r²SCAN run on Tl₃SO₃F₃ (R3, rhombohedral) finished: calculated minimum direct energy gap = 2.474 eV
rev-vdW-DF2 run on Hf3PtSe8 (P1), -3% biaxial strain in the (001) plane finished: volume per atom = 23.1 Å³/atom
SevenNet-l3i5 (machine-learned potential) run on MoCo₂Ni (I4̄m2, tetragonal) finished: lowest zone-centre optic mode frequency (negative when imaginary) = 132.6 1/cm
GGA-PBEsol run on Fe₃Cu (P6₃/mmc, hexagonal) finished: volume per atom = 10.7 Å³/atom
rSCAN run on ZrPd₅Ga (P4/mmm, tetragonal) finished: density of electronic states g(E) within roughly 0.2 eV on either side of the Fermi level = 0.164 states/eV per atom
vdW-DF3-opt1 run on Cu2CdSiS3Se (Cm) finished: calculated minimum direct energy gap = 0.809 eV
r²SCAN run on Ba2SrFe3O9 (P-3m1), +2.25% shear strain between [11-20] and [1-100] (remark: doubtful: the cells may differ in a second way, such as a distortion that only some of them made, so their differences needn't come from the stated change) finished: density of electronic states g(E) within roughly 0.4 eV on either side of the Fermi level = 0.140 states/eV per atom, spin polarisation of the electronic states near the Fermi level = 35.90 %, maximum spin magnetic moment on a single atom = 3.317 Bohr magnetons, elastic strain energy = 0.953 meV/atom, shear stress = 2.042 GPa
DFT-LDA run on Sn3TeSe5 (R3) (remark: doubtful: it relaxed to a cell whose proportions differ from the given one's by over 8%) finished: volume per atom = 25.2 Å³/atom